First-principles data

Formula; Symmetry; Method; Average volume per atom [Å³/atom]
trigonal DyTiSbO6; P312, #149; r2SCAN; 12
NiIn2GeO6; P21/c; r²SCAN+U; 10